[ωB97M(2)//PBE0-D3(BJ)] the gas-phase reaction TaF4(OEt) → TaF3(OEt) + F: reaction enthalpy for bond cleavage at 298 K = 583.0 kJ/mol
[CCSD(T)//PBE0-D3(BJ)] gas-phase reaction ZrCl2(OiPr)2 → ZrCl(OiPr)2 + Cl (remark: not checked against measurements): reaction enthalpy for bond cleavage at 298 K = 492.1 kJ/mol
[ωB97M-V//PBE0-D3(BJ)] the gas-phase reaction SiMe3(OSiH3) → SiMe3 + OSiH3 (remark: not checked against measurements): reaction enthalpy for bond cleavage at 298 K = 572.3 kJ/mol, G(products) − G(reactants) at 298 K and 1 bar = 524 kJ/mol, G(products) − G(reactants) at 500 K and 1 bar = 488 kJ/mol, G(products) − G(reactants) at 700 K and 1 bar = 453 kJ/mol
[r2SCAN-D4//PBE0-D3(BJ)] gas-phase reaction Cr(dmamp)3 → Cr(dmamp)2 + dmamp, dmamp: 1-dimethylamino-2-methyl-2-propoxo (remark: not checked against measurements): reaction enthalpy for bond cleavage at 298 K = 277.6 kJ/mol
[r2SCAN-D4//PBE0-D3(BJ)] gas-phase reaction As(OH) → As + OH (remark: not checked against measurements): reaction enthalpy for bond cleavage at 298 K = 318.3 kJ/mol
[CCSD(T)//PBE0-D3(BJ)] gas-phase reaction TiCl3(NHEt) → TiCl3 + NHEt (remark: not checked against measurements): reaction enthalpy for bond cleavage at 298 K = 333.3 kJ/mol
[ωB97M-V//PBE0-D3(BJ)] the gas-phase reaction COF2 → CF2 + O (remark: not checked against measurements): reaction enthalpy for bond cleavage at 298 K = 656.6 kJ/mol, G(products) − G(reactants) at 298 K and 1 bar = 614 kJ/mol, G(products) − G(reactants) at 500 K and 1 bar = 584 kJ/mol, G(products) − G(reactants) at 700 K and 1 bar = 555 kJ/mol
[r2SCAN-D4//PBE0-D3(BJ)] gas-phase reaction SiCl → Si + Cl: reaction enthalpy for bond cleavage at 298 K = 432.0 kJ/mol
[r2SCAN-D4//PBE0-D3(BJ)] gas-phase reaction InCl2(O2CH) → InCl2 + O2CH (remark: not checked against measurements): reaction enthalpy for bond cleavage at 298 K = 354.1 kJ/mol
[CCSD(T)//PBE0-D3(BJ)] gas-phase reaction VCl3(NCO) → VCl3 + NCO (remark: not checked against measurements; the program warned about an electronic state): reaction enthalpy for bond cleavage at 298 K = 333.4 kJ/mol
[ωB97M(2)//PBE0-D3(BJ)] the gas-phase reaction Ti(NMe2)4(thf) → Ti(NMe2)4 + THF, thf: tetrahydrofuran (remark: not checked against measurements; a ligand is only loosely held): reaction enthalpy for bond cleavage at 298 K = 20.0 kJ/mol
[ωB97M-V//PBE0-D3(BJ)] the gas-phase reaction TaF2Cl3 → TaF2Cl2 + Cl: reaction enthalpy for bond cleavage at 298 K = 382.0 kJ/mol, G(products) − G(reactants) at 298 K and 1 bar = 337 kJ/mol, G(products) − G(reactants) at 500 K and 1 bar = 305 kJ/mol, G(products) − G(reactants) at 700 K and 1 bar = 274 kJ/mol
[ωB97M-V//PBE0-D3(BJ)] the gas-phase reaction Hf(MeCp)(OiPr)3 → Hf(MeCp)(OiPr)2 + OiPr (remark: not checked against measurements): reaction enthalpy for bond cleavage at 298 K = 476.8 kJ/mol, G(products) − G(reactants) at 298 K and 1 bar = 419 kJ/mol, G(products) − G(reactants) at 500 K and 1 bar = 378 kJ/mol, G(products) − G(reactants) at 700 K and 1 bar = 336 kJ/mol
[PBE0-D3(BJ)] gas-phase reaction FeCpI(CO)2 → FeCpI(CO) + CO (remark: this method missed its lab check; a ground state's spin is unsure): reaction enthalpy for bond cleavage at 298 K = 113.1 kJ/mol, ΔS of reaction at T = 298 K and p = 1 bar = 179 J/(mol K)
[CCSD(T)//PBE0-D3(BJ)] the gas-phase reaction MnCp(CO)2(CNMe) → MnCp(CO)(CNMe) + CO, CNMe: methyl isocyanide: reaction enthalpy for bond cleavage at 298 K = 214.4 kJ/mol
[ωB97M(2)//PBE0-D3(BJ)] gas-phase reaction TaCl4(NSi2H6) → TaCl4 + NSi2H6, NSi2H6: disilylamido (remark: not checked against measurements): reaction enthalpy for bond cleavage at 298 K = 386.4 kJ/mol
[PBE0-D3(BJ)] gas-phase reaction ZnMe(dmp) → ZnMe + dmp, dmp: 3-dimethylaminopropyl (remark: not checked against measurements): reaction enthalpy for bond cleavage at 298 K = 309.2 kJ/mol, ΔS of reaction at T = 298 K and p = 1 bar = 186 J/(mol K)
[r2SCAN-D4//PBE0-D3(BJ)] gas-phase reaction WF5(OH) → WF4(OH) + F: reaction enthalpy for bond cleavage at 298 K = 494.9 kJ/mol
[ωB97M-V//PBE0-D3(BJ)] gas-phase reaction CrO2H2 → CrO2H + H (remark: not checked against measurements): reaction enthalpy for bond cleavage at 298 K = 208.3 kJ/mol, G(products) − G(reactants) at 298 K and 1 bar = 171 kJ/mol, G(products) − G(reactants) at 500 K and 1 bar = 146 kJ/mol, G(products) − G(reactants) at 700 K and 1 bar = 120 kJ/mol
[CCSD(T)//PBE0-D3(BJ)] gas-phase reaction LaCp2(OSiMe3) → LaCp2 + OSiMe3 (remark: not checked against measurements; a large T1 diagnostic): reaction enthalpy for bond cleavage at 298 K = 554.6 kJ/mol
[r2SCAN-D4//PBE0-D3(BJ)] the gas-phase reaction Sc(tfac)3 → Sc(tfac)2 + tfac, tfac: trifluoroacetylacetonato (remark: not checked against measurements; the functionals disagree widely): reaction enthalpy for bond cleavage at 298 K = 415.3 kJ/mol
[ωB97M(2)//PBE0-D3(BJ)] gas-phase reaction GePhCl3 → GeCl3 + Ph (remark: not checked against measurements): reaction enthalpy for bond cleavage at 298 K = 377.2 kJ/mol
[ωB97M(2)//PBE0-D3(BJ)] gas-phase reaction Hf(NMe2)2(OH)2 → Hf(NMe2)2(OH) + OH (remark: not checked against measurements): reaction enthalpy for bond cleavage at 298 K = 547.5 kJ/mol
[PBE0-D3(BJ)] gas-phase reaction Zr(NMe2)(OH)3 → Zr(OH)3 + NMe2 (remark: not checked against measurements): reaction enthalpy for bond cleavage at 298 K = 342.7 kJ/mol, ΔS of reaction at T = 298 K and p = 1 bar = 174 J/(mol K)